DFT results

We ran SG4 on SrIr3B2 (P6/mmm) and found that its lowest optical phonon at the zone centre (negative if imaginary) is 99.47 cm⁻¹.